Si at the Σ5 (310)[001] symmetric tilt grain boundary in fcc Cu (one solute atom per 0.81 nm²) was studied in PBEsol (remark: the same calculation in r2SCAN missed its lab check), where its E_seg at the most favorable segregation site, relative to a substitutional site in bulk Cu (negative if bound) equals -0.34 eV.